Simulation summary

- reaction Al(CH3CH(CH2)CH3)2(CH2CHCH2)* → Al(CH3CH(CH2)CH3)2* + CH2CHCH2* on Al/Co-terminated CoAl(110): optB88-vdW//rev-vdW-DF2 (remark: this method puts whole depositions too far uphill; a bond is so stretched that an adsorbate may be little more than its pieces; the program warned about an electronic state) reaction energy E_rxn, non-interacting separate adsorbates -0.24 eV
- gas-phase reaction [Mg(NiPr2)2]2 → 2 Mg(NiPr2)2: ωB97M(2)//PBE0-D3(BJ) (remark: not checked against measurements) dissociation enthalpy ΔH at 298 K 176.6 kJ/mol
- amorphous In-Ga oxide (In:Ga = 1:1), O atom (bonded to 2 In and 1 Ga; 3.66 Å from the defect) at interstitial H (charge +1; as a hydroxyl; nearest metals Ga at 2.5 Å, Ga at 2.6 Å, In at 2.7 Å, In at 3.0 Å and In at 3.0 Å): HSE06 on r²SCAN geometries (remark: such values missed their lab check; a learned potential made the glass) ¹⁷O NMR quadrupolar coupling parameter C_Q 4.94 MHz
- NH3 on the Al-terminated (110) surface of Al3Ti: rev-vdW-DF2 adsorption-induced change in zero-point energy 0.09 eV, Bader net charge Q_ads -0.05 e, Δφ on adsorption at 1.4 nm² per adsorbate -0.70 eV, ω_max of the adsorbate (harmonic) 3414 cm^-1
- beta-Ga2O3 (C2/m), F on O's site next to a vacancy of Ga, in its lowest form at each charge: DD-r²SCAN (remark: not checked against measurements) acceptor level (0/1-) above E_v 1.85 eV, d(E_T − E_V)/dp, 0/-1 level -14 meV/GPa, pressure coefficient of the (0/-1) transition level relative to the conduction band, as depth below the CBM 59 meV/GPa
- Σ5 (001) twist grain boundary in diamond-cubic Ge: r2SCAN minimum Ge-Ge separation 2.43 Å
- reaction MoCp(CO)2* → Mo(CO)2* + (Cp)* on Mo(110) precovered with 11.4 O per nm², surface cell area 1.75 nm²: harmonic transition-state theory on optB88-vdW//rev-vdW-DF2 (remark: the same calculation in rev-vdW-DF2 missed its lab check on clean surfaces' barriers; the layer has a lower arrangement that the search missed; the barrier may be far too high, as the path may not begin at the reactant's lowest pose) 200 °C forward rate constant, log10(k/s⁻¹) -23.9, 300 °C forward rate constant, log10(k/s⁻¹) -17.0, 400 °C forward rate constant, log10(k/s⁻¹) -12.2
- bare (100) face of TiN, tetrakis(dimethylamido)molybdenum adsorbed on a full inhibitor layer of acetylacetone (enol) (bound by Hacac → C5H7O2* + ½ H2; 3.4 per nm²), less one molecule per cell,, 1.78 nm² supercell: transition-state theory on optB88-vdW//r²SCAN+rVV10 (remark: not checked against measurements; with estimated vibrations) 150 °C rate constant for desorption as the intact molecule, as log10(k/s⁻¹) 10.1, 250 °C rate constant for desorption as the intact molecule, as log10(k/s⁻¹) 11.7, 350 °C rate constant for desorption as the intact molecule, as log10(k/s⁻¹) 12.8
- α-quartz silica, zinc substitutional on silicon, total magnetization (μB): 1 for q = +1, 0 for q = 0, metastable minimum for q = +1: r2SCAN (remark: it has rearranged away from the named sites; the same atoms are lower as another defect; the spin is unsure; one vibration describes it poorly; from an extrapolated curve; such barriers missed their lab check, and real ones can be far lower) classical hole trapping barrier from configuration-coordinate potential energy curves, defect charge 0 before capture 0.13 eV, Marcus hole-capture barrier, q = 0 0.12 eV
- a shorted capacitor of wurtzite GaN (0001) between Re(0001) electrodes, 8 cation planes thick, hcp Re strained to fit the film, abrupt single-domain model: PBEsol with a finer k-mesh on r²SCAN+rVV10 geometries (remark: the same calculation in HSE06 missed its lab check; a band edge may be pinned at the Fermi level; in GaN, electron barriers came out too high and hole barriers too low) electron barrier height for polarization directed away from the interface 0.14 eV, Φ_n (P pointing toward the interface) 0.97 eV, hole barrier height for polarization directed away from the interface 1.75 eV, hole barrier height for polarization directed toward the interface 0.92 eV
- alpha-zirconium monosilicide, relaxed using the r2SCAN functional, b the shortest axis and a the longest: PBEsol Fermi velocity averaged over the Fermi surface 4.82 ×10⁵ m/s
- Ag (silver) (Fm-3m, No. 225), γ-line for a rigid shift of 1/2[1-10] on the (111) plane: RPBE on r²SCAN geometries (remark: not checked against measurements) unstable stacking fault energy γ_usf with relaxation only normal to the slip plane 252 mJ/m²
- monolayer WSe2 capped with one MoSSe layer (S-Mo-Se, Se facing up) in AbA CaC stacking order, stacking listed bottom to top, anions in uppercase, layers strained to a common in-plane lattice constant: r²SCAN+rVV10 (remark: not checked against measurements) relative stacking energy (AbA BcB set to zero) 6.70 meV per unit cell, van der Waals gap (distance between facing atomic planes) 3.190 Å, out-of-plane potential difference (top minus bottom, in vacuum) 670.0 mV, interlayer shear mode (SM) frequency for rigid layers 15.6 cm^-1, rigid-layer breathing mode frequency 28.7 cm^-1, net number of electrons transferred per unit area from the lower layer to the upper layer 1.94 ×10¹² cm⁻²
- Hf0.5Zr0.5O2 in the tetragonal P42/nmc phase with 9.38% germanium substitution on the cation sublattice, fully relaxed, single Zr15Hf14Ge3O64 SQS: r²SCAN+rVV10 (remark: this method missed its lab check; the tetragonal cell is distorted, and is tetragonal only on average; functionals disagree widely) average clamped static dielectric constant 43.6, lowest principal static dielectric constant at constant strain 18.0, intermediate principal static dielectric constant (strain-clamped) 47.3, ε_max^S (static, largest principal value) 65.5
- HCO(a) → CH(a) + O(a) on the W(110) facet: r²SCAN+rVV10//rev-vdW-DF2 (remark: the same calculation in rev-vdW-DF2 missed its lab check) E_TS − E_IS, with the adsorbed reactant as initial state 0.19 eV
- amorphous In-Ga-Zn oxide (In:Ga:Zn = 3:1:1), In atom (bonded to 5 O; to 6 O without the defect; 2.59 Å from the defect) at an O vacancy (charge 0; the missing O was bonded to 4 In; nearest metals In at 1.9 Å, In at 2.0 Å, In at 2.6 Å, In at 2.6 Å and In at 3.6 Å): LAK on r²SCAN geometries (remark: such values missed their lab check, which had only other elements; a learned potential made the glass) ¹¹⁵In nuclear quadrupole coupling constant (C_Q) -227 MHz
- neutral F atom interacting with a neutral Se atom in vacuum, lowest electronic state found, positive when Se carries the partial positive charge: scalar-relativistic r²SCAN dipole moment with the atoms 0.45 Å apart -1.24 D, dipole moment with the atoms 0.5 Å apart -0.58 D, dipole moment with the atoms 0.6 Å apart -4.03 D, dipole moment with the atoms 0.7 Å apart -3.88 D, dipole moment with the atoms 0.8 Å apart -3.65 D, dipole moment with the atoms 0.9 Å apart -3.35 D
- CH3C(C)CH2 adsorbed on Ir(111): rev-vdW-DF2 Bader net charge Q_ads -0.36 e, Δφ on adsorption at 1.03 nm² per adsorbate -0.66 eV, ω_max of the adsorbate (harmonic) 3022 cm^-1
- ε-cobalt monosilicide, beryllium substitutional on cobalt: r2SCAN (remark: not checked against measurements) V_rel 0.9 Å^3, rate of change of formation energy with (001) in-plane biaxial tensile strain -16 meV/%, formation energy change per unit tensile strain under [100] uniaxial stress -6 meV/%
- ZnInGaO4 (indium gallium zinc oxide) (R3m, No. 160), V_In, ordered cell, defect charge -3, defect density 1e20 cm⁻³, scattering by free carriers not included: PBEsol (partly with r²SCAN force constants) + T-matrix and Boltzmann transport (remark: the same calculation in r2SCAN missed its lab check on dopants that give free carriers; the defect's scattering is probably a little low; the real, disordered material conducts heat much less well; a lower structure may have been missed; this charge state may not be the stable one) defect contribution to the mean phonon scattering rate at 0.5 THz 0.23 ns⁻¹, defect contribution to the mean phonon scattering rate at 1 THz 3.1 ns⁻¹, defect contribution to the mean phonon scattering rate at 1.5 THz 14 ns⁻¹, defect contribution to the mean phonon scattering rate at 2 THz 33 ns⁻¹, defect contribution to the mean phonon scattering rate at 3 THz 120 ns⁻¹, defect contribution to the mean phonon scattering rate at 4 THz 120 ns⁻¹
- the reaction C2H4* + O* → CH2CH* + OH* on Ru(0001): harmonic transition-state theory on r²SCAN+rVV10//rev-vdW-DF2 (remark: the same calculation in rev-vdW-DF2 missed its lab check on barriers) log10(k_f/s⁻¹) at 200 °C, per site at unit coverages -1.8, log10(k_f/s⁻¹) at 300 °C, per site at unit coverages 0.9, log10(k_f/s⁻¹) at 400 °C, per site at unit coverages 2.8, log10 of the reverse rate constant in s⁻¹ at 300 °C, per site at unit coverages 4.2
- clean Rh(111), surface Rh atom (bonded to 9 Rh, and to Co of the adsorbate; level with the adsorbate-free surface's top heavy atom) beside the adsorbed product of the step CoCp(CO)2 → Co(C5H5)(CO)* + CO*, adsorbed at a surface density of 1.01 × 10¹⁴ per cm²: RPBE ΔSCF on r²SCAN+rVV10 geometries (remark: its lab check passed, but had no case like this; the product may have lower forms) Rh 3d5/2 core-electron binding energy (CEBE) from E_F on a scale anchored to one measured line 307.04 eV, ΔE_B(Rh 3d5/2) relative to the substrate line -0.18 eV
- Sc-site Cl at the Σ11 (113) symmetric grain boundary ([1-10] tilt axis) of L12-type Al3Sc, solute at the Sc site with the most free volume, 1 atom per 1.11 nm²: r2SCAN (remark: not checked against measurements; the solute relaxes over 1 Å off that site) solute segregation energy, referenced to a substitutional site in bulk Al3Sc (negative values favour segregation) -0.40 eV
- non-crystalline Al2O3 layer over a non-crystalline InGaZn4O7 underlayer, O atom (bonded to 3 Al at 1.76 to 1.84 Å; 2.2 Å from the defect's centre; 3.6 Å into the amorphous Al2O3 from the interface) at an O vacancy (charge 0; 5.1 Å into the amorphous Al2O3 from the interface) in a stack: r²SCAN ΔSCF on HSE06 geometries (remark: atoms' shifts narrowly missed their lab check; one small model of the interface) O 1s core-level shift relative to the same atom in the defect-free structure 0.20 eV